Simulation summary

Ca4SiN4 in P21/c, interstitial Ca by r2SCAN with HSE06 band edges (remark: further charges may be stable) -> charge-state transition level (+2/+1) referenced to the VBM 2.33 eV, charge-state transition level (+2/+1) under the CBM 0.13 eV, charge-state transition level (+1/0) referenced to the VBM 2.43 eV, charge-state transition level (+1/0) under the CBM 0.03 eV
cubic As4Ga3In in #215, V_In center by r2SCAN+rVV10 with HSE06 band edges (remark: further charges may be stable) -> charge-state transition level (+1/-1) referenced to the VBM 0.24 eV, charge-state transition level (+1/-1) under the CBM 0.76 eV, charge-state transition level (-1/-2) referenced to the VBM 0.44 eV, charge-state transition level (-1/-2) under the CBM 0.56 eV, charge-state transition level (-2/-3) referenced to the VBM 0.61 eV, charge-state transition level (-2/-3) under the CBM 0.38 eV
cubic Ag3S4Ta in #215, Ta_Ag center by DD-RSH-CAM -> charge-state transition level (+2/+1) referenced to the VBM 0.35 eV, charge-state transition level (+2/+1) under the CBM 3.38 eV, charge-state transition level (+1/0) referenced to the VBM 1.41 eV, charge-state transition level (+1/0) under the CBM 2.31 eV, charge-state transition level (0/-1) referenced to the VBM 3.29 eV, charge-state transition level (0/-1) under the CBM 0.43 eV
α-Bi2O11Ti4, Bi_Ti center, Wyckoff position 8f (0.15, 0.26, 0.02) by r2SCAN with HSE06 band edges -> charge-state transition level (+1/-1) referenced to the VBM 1.79 eV, charge-state transition level (+1/-1) under the CBM 1.80 eV
orthorhombic N3TaZn2 in #36, Ta_i center by r2SCAN with HSE06 band edges (remark: further charges may be stable) -> charge-state transition level (+2/+1) referenced to the VBM 2.51 eV, charge-state transition level (+2/+1) under the CBM 0.98 eV
2H-Se2W, As_Se center by r2SCAN+rVV10 with HSE06 band edges -> charge-state transition level (0/-1) referenced to the VBM 0.09 eV, charge-state transition level (0/-1) under the CBM 1.41 eV
monoclinic Nb2SiTe4 in #14, N_Te center, site multiplicity 4, Wyckoff letter e, coordinates 0.38 0.52 0.62 by r2SCAN+rVV10 with HSE06 band edges -> charge-state transition level (0/-1) referenced to the VBM 0.24 eV, charge-state transition level (0/-1) under the CBM 0.14 eV
monoclinic HfO2 in #14, Sc_Hf–Sr_Hf complex by PBE0 (remark: the host may rearrange around Sc_Hf–Sr_Hf(0); the host may rearrange around Sc_Hf–Sr_Hf(-1)) -> charge-state transition level (0/-1) referenced to the VBM 1.30 eV
scheelite-type CaMoO4, La_Ca center by hybrid DFT (HSE06) (remark: further charges may be stable) -> charge-state transition level (+1/0) referenced to the VBM 4.39 eV, charge-state transition level (+1/0) under the CBM 0.67 eV
orthorhombic HfS3 in #63, P_S center, Wyckoff site 8g, x = 0.2, y = 0.91, z = 0.25 by r2SCAN+rVV10 with HSE06 band edges (remark: further charges may be stable) -> charge-state transition level (+3/+1) referenced to the VBM 0.21 eV, charge-state transition level (+3/+1) under the CBM 1.58 eV, charge-state transition level (+1/0) referenced to the VBM 0.67 eV, charge-state transition level (+1/0) under the CBM 1.12 eV, charge-state transition level (0/-1) referenced to the VBM 1.13 eV, charge-state transition level (0/-1) under the CBM 0.66 eV
Mg2Mo3O8 in P63mc, Cr on Mg's site, site 2b at 1/3 2/3 0 by hybrid DFT (HSE06) (remark: further charges may be stable) -> charge-state transition level (+3/+1) referenced to the VBM 0.44 eV, charge-state transition level (+3/+1) under the CBM 1.46 eV, charge-state transition level (+1/0) referenced to the VBM 1.46 eV, charge-state transition level (+1/0) under the CBM 0.45 eV
Ca4(CN2)N2 in Pnma, interstitial Cu by hybrid DFT (HSE06) -> charge-state transition level (+1/-1) referenced to the VBM 2.22 eV, charge-state transition level (+1/-1) under the CBM 0.57 eV, charge-state transition level (-1/-3) referenced to the VBM 2.63 eV, charge-state transition level (-1/-3) under the CBM 0.16 eV